Calculations on a single Ta adatom on Cu(111) with RPBE (remark: the same calculation in r2SCAN+rVV10 missed its lab check on barriers) yield a minimum activation energy for surface diffusion by hopping of 0.037 eV. With DFT (PBEsol), we obtain for a single Cu adatom on the Ru(0001) surface whose outermost layer is one-quarter Pt (remark: not checked against measurements; the added element's arrangement is assumed) a minimum activation energy for surface diffusion by hopping of 0.207 eV. Calculations on a single Ru adatom on Mo(110) with Pd in a quarter of its top layer with RPBE (remark: not checked against measurements; the added element's arrangement is assumed) yield a minimum activation energy for surface diffusion by hopping of 1.216 eV and an activation energy for adatom exchange with a surface atom of 0.760 eV. Calculations on an isolated Cu adatom on W(110) under 1.5% biaxial compressive strain with DFT (PBEsol) (remark: not checked against measurements) yield a minimum activation energy for surface diffusion by hopping of 0.316 eV.